SrCu2Ge2 (I4/mmm) by r²SCAN => mass density 6.49 g/cc, ΔE vs. competing phases -15 meV atom⁻¹, atomization energy per atom 3.87 eV/atom, electronic density of states at the Fermi level N(EF) 0.31 per eV per atom
Y2InAl2 (Cmmm) by r²SCAN => mass density 4.99 g/cc, ΔE vs. competing phases 28 meV atom⁻¹, atomization energy per atom 4.13 eV/atom, electronic density of states at the Fermi level N(EF) 0.52 per eV per atom
wurtsalt ZnZrN2 by SCAN => mass density 6.26 g/cc
HfMoN2 (P63/mmc) by r²SCAN => mass density 11.61 g/cc, ΔE vs. competing phases 306 meV atom⁻¹, atomization energy per atom 6.38 eV/atom, electronic density of states at the Fermi level N(EF) 0.27 per eV per atom
ZrTe (P-6m2) by r²SCAN => mass density 7.49 g/cc, ΔE vs. competing phases -27 meV atom⁻¹, atomization energy per atom 5.01 eV/atom, electronic density of states at the Fermi level N(EF) 0.12 per eV per atom
YPd3S4 (Pm-3n) by r²SCAN => mass density 6.00 g/cc, ΔE vs. competing phases 4 meV atom⁻¹, atomization energy per atom 4.58 eV/atom, electronic density of states at the Fermi level N(EF) 0.42 per eV per atom
Mg2ZnSe2S (Cc) by r2SCAN+rVV10 => mass density 3.57 g/cc, ΔE vs. competing phases 56 meV atom⁻¹, atomization energy per atom 3.58 eV/atom
Co3PbSn5 (C2/m) by r²SCAN => mass density 8.21 g/cc, atomization energy per atom 3.58 eV/atom, electronic density of states at the Fermi level N(EF) 0.18 per eV per atom
RbPrTe4 (P4/nbm) by r²SCAN => mass density 5.41 g/cc, ΔE vs. competing phases -2 meV atom⁻¹
Mg3ZnTe4 (I-42m) by r2SCAN+rVV10 => mass density 4.20 g/cc, ΔE vs. competing phases 13 meV atom⁻¹, atomization energy per atom 3.04 eV/atom
Sr2ZnGa7 (P-4m2) by r2SCAN+rVV10 => mass density 5.95 g/cc, ΔE vs. competing phases -5 meV atom⁻¹, atomization energy per atom 3.16 eV/atom, electronic density of states at the Fermi level N(EF) 0.26 per eV per atom
Ne63F (Fm-3m) by rev-vdW-DF2 => mass density 1.53 g/cc, ΔE vs. competing phases 22 meV atom⁻¹, electronic density of states at the Fermi level N(EF) 0.24 per eV per atom
HfW17Se36 (P-6m2) by HSE06+D3 => mass density 9.92 g/cc, ΔE vs. competing phases 37 meV atom⁻¹
Mn3FeCo4 (P4/mmm) by OFR2 => mass density 8.42 g/cc, electronic density of states at the Fermi level N(EF) 0.65 per eV per atom
Ca3La3GaSi2 (P-62m) by r2SCAN+rVV10 => mass density 4.15 g/cc, atomization energy per atom 4.02 eV/atom, electronic density of states at the Fermi level N(EF) 0.522 per eV per atom
Bi2O2(SO3) (Pc) by r2SCAN+rVV10 => mass density 7.16 g/cc, ΔE vs. competing phases 85 meV atom⁻¹, atomization energy per atom 4.20 eV/atom
Sc5In2O2 (Imma) by r²SCAN => mass density 4.70 g/cc, ΔE vs. competing phases 60 meV atom⁻¹, atomization energy per atom 5.09 eV/atom, electronic density of states at the Fermi level N(EF) 0.56 per eV per atom
Li2MgIn (Fm-3m) by r²SCAN => mass density 3.42 g/cc, ΔE vs. competing phases 24 meV atom⁻¹, atomization energy per atom 2.09 eV/atom, electronic density of states at the Fermi level N(EF) 0.29 per eV per atom
Co2Te3O8 (C2/c) by r2SCAN+U => mass density 5.46 g/cc, ΔE vs. competing phases -25 meV atom⁻¹
SrGa2Ge2O8 (C2/c) by r²SCAN => mass density 4.25 g/cc, ΔE vs. competing phases 24 meV atom⁻¹, atomization energy per atom 5.10 eV/atom
Al2Te4O11 (P21/c) by r2SCAN+D4 => mass density 5.11 g/cc, ΔE vs. competing phases 11 meV atom⁻¹
Sr7Mg16VO24 (P1) by PBE0 => mass density 4.11 g/cc, ΔE vs. competing phases 116 meV atom⁻¹
LaTaON2 (Fmmm) by r2SCAN+rVV10 => mass density 9.27 g/cc, ΔE vs. competing phases 47 meV atom⁻¹, atomization energy per atom 7.27 eV/atom
Rb4OI (Cmcm) by r2SCAN+rVV10 => mass density 3.10 g/cc, ΔE vs. competing phases 27 meV atom⁻¹, atomization energy per atom 2.41 eV/atom, electronic density of states at the Fermi level N(EF) 0.19 per eV per atom